Simulation summary

Compound & Space group & Case & Functional & Remark & Result & measured \\
\hline
Hf3TiFe8 & R3m & - & DFT-PBEsol & doubtful & C13 117.2 GPa; C33 319.1 GPa; C44 78.56 GPa; highest spin magnetic moment among all atomic sites 1.750 Bohr magnetons; Hill-averaged Poisson ratio 0.299; polycrystalline P-wave velocity 5.275 km/s & - \\
MgNa2SnS4 & I-4 & on the lattice of MgNa2SnSe4 & DFT-HSE06 & doubtful: it relaxed to a cell whose proportions differ from the given one's by over 8% & C13 12.60 GPa; C33 19.39 GPa; C44 17.67 GPa; Hill-averaged Poisson ratio 0.209; polycrystalline P-wave velocity 3.819 km/s; S-wave velocity of the polycrystalline material 2.315 km/s & - \\
tetragonal Bi3O4I & P4/mmm, tetragonal & - & DFT-r2SCAN & - & C13 34.20 GPa; C33 75.98 GPa; C44 25.08 GPa; Hill-averaged Poisson ratio 0.276; polycrystalline P-wave velocity 3.614 km/s; S-wave velocity of the polycrystalline material 2.009 km/s & - \\
hexagonal europium (Eu) & P63/mmc, hexagonal & - & DFT-PBEsol & - & C13 4.55 GPa; C33 40.32 GPa; C44 11.62 GPa; highest spin magnetic moment among all atomic sites 7.306 Bohr magnetons; Hill-averaged Poisson ratio 0.196; polycrystalline P-wave velocity 2.206 km/s & Eu (Im-3m): Poisson's ratio 0.17, longitudinal speed of sound 1.931 km/s (293 K); Eu (bcc, Im-3m): ordered moment 5.9 μB (for Eu, neutron diffraction) \\
Na3LaAs2 & P-3m1 & - & DFT-PBEsol & - & C13 20.31 GPa; C33 60.16 GPa; C44 29.50 GPa; median optical transition energy 2.729 eV; Hill-averaged Poisson ratio 0.226; polycrystalline P-wave velocity 4.291 km/s & - \\
Ni3Zn & I4/mmm & - & DFT-r2SCAN & - & C13 167.2 GPa; C33 245.6 GPa; C44 124.2 GPa; highest spin magnetic moment among all atomic sites 0.703 Bohr magnetons; Hill-averaged Poisson ratio 0.317; polycrystalline P-wave velocity 5.730 km/s & - \\
rhombohedral TlLaSe2 & R-3m, rhombohedral & - & optB88-vdW & - & C13 27.24 GPa; C33 56.72 GPa; C44 24.60 GPa; Hill-averaged Poisson ratio 0.272; polycrystalline P-wave velocity 3.236 km/s; S-wave velocity of the polycrystalline material 1.812 km/s & - \\
tetragonal CuAu3 & I4/mmm, tetragonal & - & DFT-HSE06 & - & C13 126.3 GPa; C33 170.2 GPa; C44 39.46 GPa; Hill-averaged Poisson ratio 0.418 & - \\
tetragonal CdTiMg2 & P4/mmm, tetragonal & - & SG4 & - & C13 50.46 GPa; C33 92.88 GPa; C44 56.31 GPa; Hill-averaged Poisson ratio 0.314 & - \\
Mg3Al2O6 & R3m & - & DFT-PBEsol & - & C13 94.84 GPa; C33 278.5 GPa; C44 51.38 GPa; Hill-averaged Poisson ratio 0.346; polycrystalline P-wave velocity 8.496 km/s; S-wave velocity of the polycrystalline material 4.119 km/s & - \\
tetragonal PtIr2Zr & P4/mmm, tetragonal & - & DFT-PBEsol & - & C13 209.7 GPa; C33 437.2 GPa; C44 204.3 GPa; Hill-averaged Poisson ratio 0.256; polycrystalline P-wave velocity 5.300 km/s; S-wave velocity of the polycrystalline material 3.037 km/s & - \\
AgCdAsS4 & I-4 & - & DFT-PBEsol & - & C13 27.83 GPa; C33 43.88 GPa; C44 16.79 GPa; Hill-averaged Poisson ratio 0.324; polycrystalline P-wave velocity 3.309 km/s; S-wave velocity of the polycrystalline material 1.687 km/s & - \\
trigonal ordered GaTe0.5Se0.5 & P3m1, trigonal & - & r²SCAN+D3(BJ) & - & C13 9.76 GPa; C33 35.60 GPa; C44 9.99 GPa; Hill-averaged Poisson ratio 0.237 & - \\
tetragonal PtV & P4/mmm, tetragonal & - & DFT-HSE06 & - & C13 145.6 GPa; C33 495.8 GPa; C44 166.1 GPa; Hill-averaged Poisson ratio 0.257; polycrystalline P-wave velocity 5.753 km/s; S-wave velocity of the polycrystalline material 3.289 km/s & - \\
LiNbO3-type MgTiO3 & R3c & - & DFT-PBEsol & - & C13 97.76 GPa; C33 265.2 GPa; C44 73.32 GPa; Hill-averaged Poisson ratio 0.289; polycrystalline P-wave velocity 8.487 km/s; S-wave velocity of the polycrystalline material 4.626 km/s & MgTiO3 (ilmenite structure, R-3): longitudinal speed of sound 8.38 km/s (polycrystal), transverse speed of sound 4.49 km/s (polycrystal) \\
LaTlSeTe & R3m & - & BLYP & - & C13 12.89 GPa; C33 31.81 GPa; C44 12.08 GPa; Hill-averaged Poisson ratio 0.252; polycrystalline P-wave velocity 2.635 km/s; S-wave velocity of the polycrystalline material 1.518 km/s & - \\
tetragonal Na2HI & P4/mmm, tetragonal & - & DFT-PBEsol & - & C13 6.47 GPa; C33 38.55 GPa; C44 7.12 GPa; median optical transition energy 6.108 eV; Hill-averaged Poisson ratio 0.253; polycrystalline P-wave velocity 3.413 km/s & - \\
tetragonal Ni4PdCoFe2 & P4/mmm, tetragonal & - & DFT (LDA) & - & C13 196.6 GPa; C33 340.7 GPa; C44 152.9 GPa; highest spin magnetic moment among all atomic sites 2.906 Bohr magnetons; E_MAE (easy axis > 0) 0.011 meV/atom; magnetocrystalline anisotropy energy density (positive for an easy axis) 0.156 MJ/m³ & - \\
tetragonal GaFeCr2N & P4/mmm, tetragonal & - & DFT-PBEsol & - & C13 131.1 GPa; C33 451.9 GPa; C44 116.4 GPa; highest spin magnetic moment among all atomic sites 1.265 Bohr magnetons; E_MAE (easy axis > 0) 0.009 meV/atom; orbital magnetic moment μL of the most magnetic species 0.061 Bohr magnetons & - \\
tetragonal AgK5O2Te & P4/mmm, tetragonal & - & DFT-r2SCAN & - & C13 15.44 GPa; C33 54.27 GPa; C44 8.01 GPa; Hill-averaged Poisson ratio 0.297; polycrystalline P-wave velocity 3.747 km/s; S-wave velocity of the polycrystalline material 2.015 km/s & - \\
tetragonal InK2H5 & P4/mmm, tetragonal & - & DFT-r2SCAN & - & C13 9.19 GPa; C33 60.81 GPa; C44 9.93 GPa; Hill-averaged Poisson ratio 0.247; polycrystalline P-wave velocity 3.725 km/s; S-wave velocity of the polycrystalline material 2.159 km/s & - \\
CrAl & P4/nmm & - & DFT-HSE06 & - & C13 117.4 GPa; C33 227.8 GPa; C44 164.2 GPa; Hill-averaged Poisson ratio 0.205; polycrystalline P-wave velocity 8.141 km/s; S-wave velocity of the polycrystalline material 4.959 km/s & - \\
trigonal PbCaTeO6 & P312, trigonal & - & DFT-r2SCAN & - & C13 53.83 GPa; C33 102.5 GPa; C44 43.27 GPa; Hill-averaged Poisson ratio 0.293; polycrystalline P-wave velocity 5.118 km/s; S-wave velocity of the polycrystalline material 2.768 km/s & - \\
tetragonal In2CaAs & P4/mmm, tetragonal & - & DFT-PBEsol & - & C13 31.10 GPa; C33 56.18 GPa; C44 10.56 GPa; Hill-averaged Poisson ratio 0.359; polycrystalline P-wave velocity 3.296 km/s; S-wave velocity of the polycrystalline material 1.547 km/s & - \\
tetragonal VCa2O4 & I4/mmm, tetragonal & - & DFT-r2SCAN & - & C13 111.8 GPa; C33 261.6 GPa; C44 89.94 GPa; highest spin magnetic moment among all atomic sites 0.815 Bohr magnetons; Hill-averaged Poisson ratio 0.272; polycrystalline P-wave velocity 8.470 km/s & - \\
Gd4BiSbN4 & P4/mmm & - & DFT-PBEsol & - & C13 39.16 GPa; C33 39.17 GPa; C44 14.58 GPa; highest spin magnetic moment among all atomic sites 6.715 Bohr magnetons; Hill-averaged Poisson ratio 0.321; polycrystalline P-wave velocity 2.913 km/s & - \\
tetragonal RuVHf2 & P4/mmm, tetragonal & on the lattice of Hf2TaRu & DFT-r2SCAN & - & C13 78.71 GPa; C33 162.4 GPa; C44 72.18 GPa; Hill-averaged Poisson ratio 0.265; polycrystalline P-wave velocity 4.343 km/s; S-wave velocity of the polycrystalline material 2.456 km/s & - \\
Mn2Co3GaS8 & R-3m & - & DFT-PBEsol & not the ground state & C13 54.31 GPa; C33 141.1 GPa; C44 37.06 GPa; highest spin magnetic moment among all atomic sites 3.563 Bohr magnetons; Hill-averaged Poisson ratio 0.293; polycrystalline P-wave velocity 5.435 km/s & - \\
rhombohedral ScTiBr6 & R-3, rhombohedral & - & DFT-PBEsol & - & C13 18.31 GPa; C33 61.19 GPa; C44 27.63 GPa; highest spin magnetic moment among all atomic sites 0.853 Bohr magnetons; Hill-averaged Poisson ratio 0.178; polycrystalline P-wave velocity 3.496 km/s & - \\
BeCd6Te7 & R3 & - & DFT-PBEsol & - & C13 28.98 GPa; C33 75.52 GPa; C44 14.65 GPa; Hill-averaged Poisson ratio 0.332; polycrystalline P-wave velocity 3.363 km/s; S-wave velocity of the polycrystalline material 1.688 km/s & - \\
tetragonal CrTi4N4 & I4/m, tetragonal & - & DFT-r2SCAN & - & C13 104.0 GPa; C33 508.2 GPa; C44 138.2 GPa; Hill-averaged Poisson ratio 0.212; polycrystalline P-wave velocity 8.810 km/s; S-wave velocity of the polycrystalline material 5.328 km/s & - \\
rhombohedral Au3Rb2CsSb2 & R-3m, rhombohedral & - & DFT-PBEsol & - & C13 14.71 GPa; C33 40.68 GPa; C44 11.25 GPa; median optical transition energy 2.759 eV; Hill-averaged Poisson ratio 0.295; polycrystalline P-wave velocity 2.118 km/s & - \\